Simulation summary

A sheet of TaSe2 was studied in optB86b-vdW, where its computed band gap equals 0.00 eV.

Within DFT (PBE), orthorhombic bismuth metasilicate in Cmc2₁, no. 36 is found to have a mean atomic volume of 14.5 Å³/atom.

Experiment gives unstrained Ti5Ge3 (P63/mcm) a band gap of 0 eV (metallic, no gap). Within DFT-LDA, Ti5Ge3 in P63/mcm (+2% biaxial strain in the (0001) plane, other dimensions held) is found to have a computed band gap of 0.00 eV.

TaVSe5 in I4mm was studied in r2SCAN meta-GGA (remark: doubtful: it includes the strain energy of another functional's geometry), where its formation energy per atom equals -0.29 eV/atom.

Sr₂GaTaO₆ (strontium gallium tantalate) in I4/m, no. 87 (-3% uniaxial strain along [001]) was studied in PET-OMat-S (machine-learned potential), where its total energy per atom referenced to zero strain equals 7.269 meV per atom and its uniaxial stress σ (positive in tension) equals -6.366 GPa.

In the lab, ZrOs2 (C14, P63/mmc) at ambient pressure shows a = 5.219, c = 8.538 Å. ZrOs₂ in P6₃/mmc, no. 194 (at 3 GPa) was studied in r2SCAN meta-GGA, where its unit-cell parameter a equals 5.183 Å, its cell length c equals 8.549 Å, its ρ_calc equals 15.75 g cm⁻³, its mean nearest-neighbor separation equals 2.699 Å, its d_min(Os–first shell) equals 2.501 Å and its longest Os–neighbour distance in the first coordination sphere equals 3.071 Å.

Pb₂FeBiO₆ in Fm3̄m, no. 225 (at 5 GPa) was studied in PW91 (remark: not the ground state), where its mean atomic volume equals 13.5 Å³/atom.

Within DFT (PBE), Co3S4 in Fd-3m (-0.75% biaxial strain in the (110) plane) is found to have a computed band gap of 0.00 eV.